| crystal | symmetry | system | theory | remark | result |
|---|---|---|---|---|---|
| hexagonal Ba₅Ga₅Pb | P6̄m2 | r2SCAN lattice parameters and atomic positions | LAK + Boltzmann transport with a constant mean free path | not checked against measurements | orbital contribution to the transverse MR ratio (3-axis avg., B·λ = 100 T·nm) 1.6 %; orbital contribution to the transverse MR ratio (3-axis avg., B·λ = 1000 T·nm) 42 %; longitudinal orbital magnetoresistance Δρ/ρ at Bℓ = 100 T nm, averaged over three axes 0.59 %; longitudinal orbital magnetoresistance Δρ/ρ at Bℓ = 1000 T nm, averaged over three axes 9.6 % |
| amorphous oxide of In and Zn in the atomic ratio 1:2 | - | In atom (bonded to 6 O; 3.35 Å from the defect) at interstitial H (charge +1; as a hydroxyl; nearest metals Zn at 2.5 Å, Zn at 2.6 Å, In at 2.6 Å, In at 2.6 Å and Zn at 2.8 Å) | r2SCAN meta-GGA | not checked against measurements; a learned potential made the glass; without the cell's charged background, about 0.2 eV higher per unit of positive charge; with the core hole its sign may differ | initial-state In 1s core-level binding energy shift relative to the In average in the defect-free film -0.02 eV; initial-state ΔBE(In 1s) vs. the same atom without the defect 0.03 eV |
| amorphous HfO2 with 6.7 F per nm² | - | reaction Hf* + 4 F* + Hhfac(g) → Hf vacancy + HfF3(hfac)(g) + HF(g) at a top Hf atom (originally bonded to 5 F and 1 O), 1.19 nm² cell | rev-vdW-DF2//r2SCAN+rVV10 | r2SCAN+rVV10 missed its lab check on which materials etch; one patch of a glass that a learned potential made; the surface is metastable, as it has a lower form | overall reaction energy per removed atom 3.39 eV |
| the gas-phase dissociative ionization e⁻ + Ta(NH2)2 → Ta(NH2) + NH2⁺ + 2 e⁻ | - | - | PBE0-D3(BJ)//ωB97X-D3(BJ) | not checked against measurements | thermochemical onset at 0 K 15.42 eV |
| amorphous oxide of In and Zn in the atomic ratio 1:1 | - | O atom (bonded to 2 In and 1 Zn; 2.66 Å from the defect) at interstitial H (charge -1; as a hydroxyl; nearest metals In at 2.6 Å, In at 2.6 Å, Zn at 2.7 Å, In at 2.7 Å and Zn at 2.7 Å) | r2SCAN meta-GGA | not checked against measurements; a learned potential made the glass; the structure isn't a minimum in HSE06; it may ionize in a larger cell; metals trap two of the electrons, and in HSE06 such forms are almost never as stable as charge +1; includes a lasting rearrangement of the glass; without the cell's charged background, about 0.2 eV higher per unit of positive charge; with the core hole its sign may differ | initial-state O 1s core-level binding energy shift relative to the O average in the defect-free film -0.21 eV; initial-state ΔBE(O 1s) vs. the same atom without the defect -0.12 eV |
| hydroxyl-terminated α-Al₂O₃(0001) at a bridging OH coverage of 15.3 nm⁻² | - | Mo atom (bonded to O and 4 Cl, and to O of the surface) of intact adsorbed MoOCl4, θ = 0.73 nm⁻² | r2SCAN+rVV10 | a bond of the surface opens | molybdenum–oxygen bond length 1.68 Å; minimum bond distance r_min(Mo–Cl) 2.29 Å; longest Mo–Cl bond length 2.46 Å; Mo–O bond length to the surface 2.04 Å; height relative to the topmost heavy atom of the surface before adsorption 2.7 Å |
| gas-phase reaction Si(CH3)3(OCH3) + Si(OOH)(OSiH3)3 → Si(CH3)3(OOSi(OSiH3)3) + CH3OH | - | second reactant: a molecular model of a hydroperoxide; surface modeled: silica | ωB97X-D3(BJ) | - | r(Si–O) of the reacting bond in the first reactant 1.66 Å; MBO(Si–O) for the reacting bond in the first reactant 1.12; Hirshfeld stockholder charge of the first reactant's silicon atom 0.43 e; length of the reacting H–O bond in the second reactant 0.97 Å; Mayer bond order of the reacting H-O bond in the second reactant 0.96 |
| bare tungsten(110) | - | reaction Si(nBu)(OH)3 → Si(nBu)(OH)2* + OH* (Si(nBu)(OH)3 = butyltrihydroxysilane), 1.13 nm² supercell | rev-vdW-DF2//r2SCAN+rVV10 | not checked against measurements | reaction energy to the adsorbed products relative to the separated reactants (annealed surface) -2.38 eV |
| splitting of surface-bound Mo(NH)F₅ into surface-bound Mo(NH)F₄ and one fluorine adatom on the (001) face of beta-Mo₂N terminated by molybdenum and nitrogen | - | - | rev-vdW-DF2 | - | Mo-F separation at the saddle point for the dissociating bond 2.50 Å; absolute value of the transition-state imaginary frequency, frozen slab 123 cm-1; net adsorbate charge at the transition state from Bader analysis -2.00 e; ZPE correction to the forward barrier 0.00 eV |
| one Ne atom on free-standing monolayer h-BN with a triangular nine-atom hole (six B and three N) whose 9 rim atoms each carry one H | - | - | RPBE-D3(0) on r2SCAN+rVV10 geometries | r2SCAN+rVV10 missed its lab check on the few such cases measured; partly strain, at r2SCAN+rVV10's lattice constant; only a gas that has settled in a well meets a barrier | ΔE_TS for permeation (vs. free gas) -0.045 eV |
| amorphous Ga₂O₃ (a-Ga₂O₃) | - | O atom (neighbours Ga at 1.88 Å (which has 4 O), Ga at 1.88 Å (4 O), Ga at 1.97 Å (4 O); 2.52 Å from the defect) at an O vacancy holding one H (charge +1; as H on metal; the missing O was bonded to 3 Ga; nearest metals Ga at 1.7 Å, Ga at 1.9 Å, Ga at 2.5 Å, Ga at 3.1 Å and Ga at 3.5 Å) | HSE06 ΔSCF on r2SCAN geometries | not checked against measurements; a learned potential made the glass; without the cell's charged background, about 0.2 eV higher per unit of positive charge | ΔBE(O 1s) relative to the O mean in the defect-free film 0.25 eV |
| InGaZnO₄ (amorphous, quench rate = 3 K/ps) | - | In atom (neighbours O at 2.03, 2.11, 2.17 and 2.23 Å; H at 2.02 Å; nearest metal In at 3.14 Å; 2.02 Å from the defect) at an O vacancy holding one H (charge +1; as H on metal; the missing O was bonded to 3 In; nearest metals In at 2.1 Å, In at 2.1 Å, In at 2.2 Å, Zn at 2.9 Å and Ga at 3.4 Å) | HSE06 ΔSCF on r2SCAN geometries | not checked against measurements; a learned potential made the glass; without the cell's charged background, about 0.2 eV higher per unit of positive charge | ΔBE(In 3d) relative to the In mean in the defect-free film 0.74 eV |
| amorphous silicon oxycarbide with 9% C and no H (modelled as Si42C10O64) | - | reaction Si-O + HCl → Si-Cl + H-O of one molecule with one Si-O bond, at one 1.67 Å bond picked as typical, with the attacked Si bonded to 3 O and 1 C, and the leaving O to 2 Si at an angle of 131° to the bond, in the product | r2SCAN+rVV10 | the glass is a bond-switching model | net atomic charge on the attacked Si (Bader) 3.06 e; Bader charge of the leaving oxygen -1.50 e; AIM charge on the chlorine atom from the reactant molecule -0.76 e; atoms-in-molecules (AIM) net charge of the transferred hydrogen 0.68 e |
| the aqueous cleavage of the Si-O bond of Si(OH)3-OSi(OH)3 (a cluster model of SiO2) by acid hydrolysis with H3O⁺ | - | 4 further explicit waters, etchant at 1 mol/L, associative path | B3LYP-D4/C-PCM | this method missed its lab check; probably too high, as the hydronium must stay beside the bond | Gibbs free energy at 25 °C of the upper point relative to the lower point (points taken from the ωB97M-V barrier) 81.8 kJ mol⁻¹ |
| gas-phase reaction CH3Br → CH3 + Br | - | - | a collision-limit estimate on r2SCAN-D4//PBE0-D3(BJ) with Lindemann falloff | not checked against measurements | log10 of the upper-bound rate coefficient in s⁻¹ (300 °C, 100 Pa N₂ buffer gas) -12.8 |
| zinc-blende InP | F-43m | Cl migration by the interstitial mechanism, path: the lowest for long-range travel, charge +1 | DFT (PBEsol) | the same calculation in r2SCAN missed its lab check | lowest eigenvalue of the saddle-point elastic dipole tensor relative to the orientation-averaged ground state (positive for lattice expansion) -1.6 eV; intermediate principal value of the saddle-point elastic dipole tensor relative to the orientation-averaged ground state (positive = expansive) 2.4 eV; maximum eigenvalue of the elastic dipole difference P_saddle − ⟨P_gs⟩, with ⟨ ⟩ the average over orientations (positive = expansive) 3.3 eV |
| gas-phase dissociative electron attachment e⁻ + Sn(SMe)4 → Sn(SMe)3⁻ + SMe | - | - | PBE0-D3(BJ)//ωB97X-D3(BJ) | not checked against measurements | thermochemical onset at 0 K -0.07 eV |
| added W atom in a-Ru₅₀Zr₅₀ | - | relaxed from the largest voids, site-averaged | r2SCAN meta-GGA | a learned potential made the glass | Bader charge of W at its equilibrium site -0.48 e; V_B(W), relaxed site 21.2 Å³; W magnetic moment at the energy minimum 0.0 μB; nearest-neighbor distance of W in the relaxed structure 2.48 Å |
| added K atom in a-Al₂O₃ | - | q = +1, average of the lowest-energy sites of the cells | r2SCAN meta-GGA | a learned potential made the glass | q_Bader(K) 0.83 e; total spin moment M_tot 0 μB |
| amorphous InGaZnO_x (In/Ga/Zn molar ratio 3/1/2) | - | O atom (bonded to 2 In and 1 Ga; 3.43 Å from the defect) at an O vacancy (charge +2; the missing O was bonded to 1 In, 2 Ga and 1 Zn; nearest metals Zn at 2.0 Å, In at 2.1 Å, Ga at 2.2 Å, Ga at 2.3 Å and In at 3.7 Å) | r2SCAN meta-GGA | such values missed their lab check; a learned potential made the glass; includes a lasting rearrangement of the glass | ¹⁷O NMR quadrupolar coupling parameter C_Q 5.21 MHz; quadrupole asymmetry parameter η 0.38 |
| RuO(CH₃)F₃/Ru(0001) | - | - | optB88-vdW//rev-vdW-DF2 | the same calculation in rev-vdW-DF2 missed its lab check | E_f [Ru(s)/CH₄(g)/HF(g)/H₂O(g)/H₂(g) references] 0.24 eV |
| SiGe:P (F-43m, N_P = 3.7×10²⁰ cm⁻³, 1.56% of Si sites) | - | ordered alloy, neutral dopants in a periodic supercell, undoped r2SCAN lattice parameters, without SOC | HSE06 on r2SCAN geometries | not checked against measurements | Fermi energy measured from the bottom of the conduction band 0.143 eV |
| rhombohedral TlS | R3̄m | - | DFT (PBEsol) | without dispersion, so weakly bound layers or chains may lie too far apart | unit-cell parameter a referred to hexagonal axes 3.992 Å; c (hexagonal axes) 20.922 Å |
| amorphous oxide of In and Ga in the atomic ratio 3:1 | - | In atom (bonded to 5 O and 1 H; to 5 O without the defect; 2.04 Å from the defect) at an O vacancy holding one H (charge +1; as H on metal; the missing O was bonded to 3 In; nearest metals In at 2.0 Å, In at 2.1 Å, In at 2.2 Å, In at 3.7 Å and In at 3.7 Å) | LAK on r2SCAN geometries | such values missed their lab check, which had only other elements; a learned potential made the glass; the sign means little, as η is near 1 | C_Q(¹¹⁵In) -343 MHz |
| pristine Ru(0001) compared to a-HfO₂ with a surface OH density of 6.7 per nm² | - | initial uptake of HfCl4 after the inhibitor diethyl disulfide (100 Pa; a full layer wherever it stays), 10 Pa precursor partial pressure | transition-state theory on r2SCAN+rVV10 (no better than guessing on published processes) | this method missed its lab check on sticking probabilities; first steps on ideal surfaces, not a film's selectivity; one patch of a glass that a learned potential made; the limits are for a further step that takes 1 s or no time; this approach missed its lab check on selectivity; uptake on HfO2 may be too high; uptake on Ru(0001) is rough | minimum log10 ratio of the uptake rate on Ru(0001) to that on HfO₂ at 250 °C -7.8; minimum log10 ratio of the uptake rate on Ru(0001) to that on HfO₂ at 350 °C -9.2; upper limit of log10(R_Ru(0001)/R_HfO₂) for uptake at 250 °C -6.7; upper limit of log10(R_Ru(0001)/R_HfO₂) for uptake at 350 °C -6.3 |
| gaseous SOI2 | - | name: diiodooxosulfur | ωB97M-V//ωB97X-D3(BJ) | not checked against measurements; spin-contaminated | anion vertical detachment energy 4.04 eV |
| bare molybdenum(110) | - | MoO2Br2 adsorbed on a full inhibitor layer of acetylacetone (enol) (bound by Hacac → C5H7O2* + ½ H2; 3.3 per nm²), 10 Pa gas pressure, 1.54 nm² cell | transition-state theory on r2SCAN+rVV10 | not checked against measurements; it binds more strongly between the inhibitors; rates may be too high at low temperature; the adsorbed precursor is ionized, so this holds only at about one per cell; with estimated vibrations | log10 of the equilibrium fractional coverage by the intact molecule at 400 °C, ignoring reactions -7.6 |
| O vacancy close to the Al₀.₂₅Ga₀.₇₅N(0001)/Al₂O₃ interface | - | 1.1 Å into the amorphous Al2O3 from interface 2, the N face, (000-1), of Al0.25Ga0.75N against Al2O3, total charge +1, reaction: H in the O vacancy → the vacancy + H on a nearby anion | r2SCAN + harmonic transition-state theory | one path at one site in one model; only H's modes are counted; no tunnelling; not checked against measurements | hydrogen-to-deuterium isotope effect on the forward reaction rate at 125 °C 2.1; hydrogen-to-deuterium isotope effect on the forward reaction rate at 400 °C 1.7 |
| aqueous conversion of [Zn(C2H7NO)(OH)(H2O)]⁺ (distorted tetrahedral, singlet, ligand bound by 1 alcohol OH and 1 amine N, protonated at coordinated alcohol O) to [Zn(C2H7NO)(OH)(H2O)3]⁺ (trigonal bipyramidal, singlet, ligand bound by 1 amine N, protonated at alcohol O) | - | balanced by liquid water; ligand, in any protonation state: ethanolamine | ωB97M-V/SMD//B3LYP-D4 with no outer waters | not checked against measurements | standard-state Gibbs free energy change (25 °C) 12.9 kJ mol⁻¹ |
| OH-terminated amorphous SiO₂ (4.1 OH nm⁻²) | - | C atom (in C4H11O2Si; bonded to 2 H, C and Si) of the adsorbed product of the step O-Si(nPr)(OMe)2* + H2O → O-Si(nPr)(OH)(OMe)* + MeOH (earlier: Si(nPr)(OMe)3 binds at O-H and loses OMe as MeOH), θ = 0.69 nm⁻² | r2SCAN+rVV10 | one small patch, and a learned potential made the glass; the surface is metastable, as it has a lower form; the product may have lower forms | minimum bond distance r_min(C–H) 1.09 Å; longest C–H bond length 1.10 Å; bond length d(C-C) 1.54 Å; carbon–silicon bond length 1.84 Å; height relative to the topmost heavy atom of the surface before adsorption 0.8 Å |
| reaction between adsorbed IrH and adsorbed H giving adsorbed Ir and adsorbed H₂ on Si-terminated IrSi(011) (indexed with b < a < c) | - | - | rev-vdW-DF2 | this method missed its lab check; a stray imaginary mode, so a lower structure may lie near; a lower minimum lies just before the saddle; no saddle was found on the path | E_a along the proposed path (from separately adsorbed reactants) 0.94 eV |
| nitrogen-doped 4H-SiC (P6_3mc) containing 3.0×10²¹ cm⁻³ of substitutional N_C (6.25% of that sublattice) | - | neutral dopant in a periodic supercell, quasi-cubic site with 4 Si neighbors, undoped r2SCAN lattice parameters, 3m site symmetry, without SOC | LAK on r2SCAN geometries | not checked against measurements; another form is close in energy, and other methods may prefer it; the conduction band edge is ill-defined | shift of the lowest split CBM level upon doping -0.942 eV; fraction of conduction-band-edge spectral weight in the lowest of the split levels 25 %; doping-induced shift of the second-lowest level of the split conduction band edge -0.040 eV; CB-edge spectral weight in the 2nd-lowest split level 63 %; energy shift due to doping of the third-lowest-lying level of the split conduction band bottom 0.122 eV; spectral weight of the third-lowest level into which the conduction band edge splits 9 % |